Computed values

HfO2, polar orthorhombic Pca21 structure, O sublattice 3.12% vacant with no charge compensation, (001) film, in-plane strain +2% (biaxial), Hf32O62 cell, uniform P → −P via Pbcm, O ions crossing cation planes by HSE06 on r²SCAN+rVV10 geometries → theoretical VBM–CBM gap (at the transition state) 2.44 eV
Ce-substituted wurtzite Zn0.67Mg0.33O (cation-site fraction 2.08%) with compensating cation vacancies (cation-site fraction 2.08%), fully relaxed, one Zn30Mg16CeO48 SQS, lowest unconstrained polarization switching pathway found for 48 f.u. by HSE06 on r²SCAN+rVV10 geometries → theoretical VBM–CBM gap (at the transition state) 2.88 eV
single GaSe-type InS layer on a single ZrSe2 layer in antiparallel orientation and AbC AccA registry, registry given bottom first, anions in caps, strained to a shared lattice constant a by HSE06 on r²SCAN+rVV10 geometries (remark: not checked against measurements) → theoretical VBM–CBM gap 1.30 eV
polar orthorhombic (Pca21) Hf0.5Zr0.5O2 with Si on 3.12% of the cation sites and Ce on 3.12% of the cation sites, stress-free, one quasi-random Hf15Zr15SiCeO64 cell by r²SCAN+rVV10 (remark: not checked against measurements) → theoretical VBM–CBM gap (counting any defect levels) 2.32 eV